Simulation summary

- O-precovered Mo(110) (6.2 O per nm²) with adsorbed HF, 1.12 nm² of surface per periodic cell: rev-vdW-DF2 sum of net atomic Bader charges over the adsorbate -0.05 e, work function shift upon adsorption 0.03 eV, largest harmonic frequency of the adsorbed species 2345 1/cm
- Al(NMe2)3 adsorbed on bare Co(0001), molecularly adsorbed at 0.68 per nm²: r²SCAN+rVV10 adsorbate charge state from Bader charge analysis (net charge, electron gain negative) 0.19 e, Δφ upon adsorption -0.94 eV, adsorbate spin magnetic moment from Hirshfeld partitioning (absolute value) 0.10 μ_B
- N(CH3)2 adsorbed on the Al/Ni-terminated NiAl(110) surface: rev-vdW-DF2 sum of net atomic Bader charges over the adsorbate -0.86 e, Δφ on adsorption at 0.94 nm² per adsorbate -0.64 eV, largest harmonic frequency of the adsorbed species 2958 1/cm
- cyclo[CCHCHCHCH] adsorbed on Rh(111) precovered with 9.9 O per nm², 1.01 nm² cell: rev-vdW-DF2 (remark: the layer rearranges into a higher form than its reference, and a lower one may exist; the search may have missed a lower arrangement of the layer) sum of net atomic Bader charges over the adsorbate -0.02 e, work function shift upon adsorption -0.97 eV, largest harmonic frequency of the adsorbed species 3117 1/cm
- Si2H6 over fluorinated m-HfO2(001) (7.6 F_br per nm²), molecularly adsorbed at 0.95 per nm²: r²SCAN+rVV10 (remark: one of several forms of this termination; the surface is metastable, as it has a lower form; some Bader basins are ill defined) adsorbate charge state from Bader charge analysis (net charge, electron gain negative) 0.07 e
- AlEt3 adsorbed on bare Ir(111), molecularly adsorbed at 0.98 per nm²: r²SCAN+rVV10 (remark: partly dissociated, with a bond stretched by over 18%) adsorbate charge state from Bader charge analysis (net charge, electron gain negative) 1.01 e, Δφ upon adsorption -1.16 eV
- Ti(OMe)4 adsorbed on bare CoSi2(111), ending in a Si-Co-Si trilayer, molecularly adsorbed at 0.91 per nm²: r²SCAN+rVV10 adsorbate charge state from Bader charge analysis (net charge, electron gain negative) -0.86 e, Δφ upon adsorption -2.16 eV
- SiH2OC(CH3)(CHC(CH3)(O)) adsorbed on Ru(10-15): rev-vdW-DF2 (remark: some starts fell apart, so it may be short-lived) sum of net atomic Bader charges over the adsorbate -0.54 e, Δφ on adsorption at 1.35 nm² per adsorbate -0.25 eV, largest harmonic frequency of the adsorbed species 3014 1/cm
- Ti(NMe2)4 adsorbed on 4H-SiC(0001), with one H on each top Si atom, coverage 1.02 per nm², intact: r²SCAN+rVV10 adsorbate charge state from Bader charge analysis (net charge, electron gain negative) -0.01 e, adsorption-induced vacuum level shift -0.06 eV
- SiMe3Cl adsorbed on fluorinated anatase TiO2(101), with 5.2 terminal F and 5.2 bridging F per nm², coverage 0.86 per nm², intact: r²SCAN+rVV10 adsorbate charge state from Bader charge analysis (net charge, electron gain negative) 0.04 e, adsorption-induced vacuum level shift -0.46 eV
- BuNH2 adsorbed on β-Si3N4(0001) with 6.0 F and 6.0 NH per nm², molecularly adsorbed at 0.67 per nm²: r²SCAN+rVV10 adsorbate charge state from Bader charge analysis (net charge, electron gain negative) 0.07 e, adsorption-induced vacuum level shift -0.40 eV
- CH3C(CH2)N adsorbed on Ni/Si-terminated NiSi(111): rev-vdW-DF2 sum of net atomic Bader charges over the adsorbate -1.35 e, Δφ on adsorption at 1.16 nm² per adsorbate -0.62 eV, largest harmonic frequency of the adsorbed species 3033 1/cm